DFT results

Q: What does HSE06 on r2SCAN geometries give for a hydroxyl's O at interstitial H (charge -1; with two electrons trapped on metals) in amorphous InGaZnO4 (a-InGaZnO4) (remark: such values missed their lab check; a learned potential made the glass; some sites may ionize in a larger cell; some sites aren't minima in HSE06; most sites include a lasting rearrangement of the glass; most sites are probably less stable than at charge +1)?
A: The average magnitude of C_Q = e²qQ/h for ¹⁷O over the 14 sites with a bonding environment of 1 In and 2 Zn is 5.63 MHz.